First-principles data

r2SCAN+rVV10 run on Rh3Ge2Sb (space group #191), (0001)-oriented surface (remark: perhaps lowered by a distortion) finished: surface formation energy = 1.46 J/m²
r2SCAN run on coesite (SiO2), (010)-oriented surface finished: surface formation energy = 1.52 J/m²; vs expt.: SiO2 (amorphous): mean surface energy 0.259 J/m² (296 K, surface in air, HF solution calorimetry)
r2SCAN run on TaZr3LiN6 (space group #206), (100)-oriented surface finished: surface formation energy = 1.47 J/m²
r2SCAN run on SnRhSbO6 (space group #7), (11-1)-oriented surface (remark: may be polar) finished: surface formation energy = 1.52 J/m²
r2SCAN run on CuAlS2 (space group P-4m2), (001) surface (remark: may be polar) finished: surface formation energy = 1.55 J/m²
r2SCAN+rVV10 run on Ir2Si3Te3 (space group #148), (10-11)-oriented surface finished: surface formation energy = 1.19 J/m²
r2SCAN run on ordered SnSe0.5S0.5 (space group #160), (10-17)-oriented surface finished: surface formation energy = 0.19 J/m²
r2SCAN run on Co2MgO4 (space group #10), (10-1)-oriented surface, treated as non-magnetic finished: surface formation energy = 1.63 J/m²
r2SCAN+rVV10 run on LiLa3Y3Al3Te2Se12 (space group P3), (01-11) surface finished: surface formation energy = 0.71 J/m²
r2SCAN run on Ga2MgGeN4 (space group #82), (103)-oriented surface (remark: may be polar) finished: surface formation energy = 2.40 J/m²
r2SCAN run on Ba2MgNbO6 (space group Fm-3m), (211) surface finished: surface formation energy = 0.94 J/m²
r2SCAN run on sulvanite-type VCu3Te4, (211)-oriented surface (remark: may be polar) finished: surface formation energy = 0.55 J/m²
r2SCAN run on GaCuGeSiAsP3 (space group #1), (010)-oriented surface (remark: may be polar) finished: surface formation energy = 1.01 J/m²
r2SCAN run on Th2KSi6N11 (space group #100), (001)-oriented surface (remark: may be polar) finished: surface formation energy = 1.92 J/m²
r2SCAN+rVV10 run on BiNd2O2 (space group #164), (01-11)-oriented surface finished: surface formation energy = 0.77 J/m²
r2SCAN run on SnPt2Sc2Te (space group #122), (111)-oriented surface (remark: may be polar) finished: surface formation energy = 1.36 J/m²
r2SCAN run on Nb2CaO6 (space group #62), (010)-oriented surface finished: surface formation energy = 0.90 J/m²
r2SCAN run on Sc3SiSe2 (space group Immm), (010) surface finished: surface formation energy = 0.86 J/m²
r2SCAN+rVV10 run on WSeS (space group #187), (0001)-oriented surface finished: surface formation energy = 0.20 J/m²
r2SCAN+rVV10 run on AlNaTe2 (space group #72), (100)-oriented surface finished: surface formation energy = 0.25 J/m²
r2SCAN run on Y4ZrIr2 (space group C2/c), (100) surface finished: surface formation energy = 1.09 J/m²
r2SCAN run on Hg5CdS6 (space group P31m), (21-30) surface finished: surface formation energy = 0.23 J/m²
r2SCAN run on ordered ZnGe0.5Si0.5As2 (space group #7), (010)-oriented surface finished: surface formation energy = 0.64 J/m²
r2SCAN run on Tc5Si3 (space group #140), (110)-oriented surface finished: surface formation energy = 2.32 J/m²